DFT results

We ran DFT (LDA) on Ti$_2$RhC in P6$_3$/mmc and found that its formation energy is -0.78 eV per atom.
We ran DFT (r2SCAN) on Pd$_4$AgAl$_5$ in P4/mmm and found that its formation energy is -0.73 eV per atom.